Computed values

| formula | space group | theory | result |
|---|---|---|---|
| Na2MoF8 | P1 | DFT-r2SCAN | 4d orbital population per Mo atom (occupied states) 2.9; centre of gravity of the occupied Mo 4d states with respect to the top of the valence band -4.61 eV; 2p orbital population per F atom (occupied states) 5.5; centre of gravity of the occupied F 2p states with respect to the top of the valence band -2.07 eV |
| Ti2Ni2Ga | P4_2/mnm | DFT-r2SCAN | 3d orbital population per Ti atom (occupied states) 2.9; normalized first moment of the occupied Ti 3d projected density of states about EF -2.05 eV; 3d orbital population per Ni atom (occupied states) 8.8; normalized first moment of the occupied Ni 3d projected density of states about EF -2.43 eV; 4s orbital population per Ga atom (occupied states) 1.2; normalized first moment of the occupied Ga 4s projected density of states about EF -6.93 eV |
| C38H24Co2N6O10 | P-1 | r2SCAN+rVV10 | 2p orbital population per N atom (occupied states) 3.5; centre of gravity of the occupied N 2p states with respect to the top of the valence band -5.56 eV; 1s orbital population per H atom (occupied states) 0.7; centre of gravity of the occupied H 1s states with respect to the top of the valence band -6.68 eV; 3d orbital population per Co atom (occupied states) 7.2; centre of gravity of the occupied Co 3d states with respect to the top of the valence band -1.85 eV |
| Rb2Tl2PbBr6 | C2/m | r2SCAN+rVV10 | 4p orbital population per Rb atom (occupied states) 6.0; centre of gravity of the occupied Rb 4p states with respect to the top of the valence band -9.73 eV; 6s orbital population per Tl atom (occupied states) 2.0; centre of gravity of the occupied Tl 6s states with respect to the top of the valence band -3.59 eV; 6p orbital population per Tl atom (occupied states) 0.8; 6s orbital population per Pb atom (occupied states) 2.0 |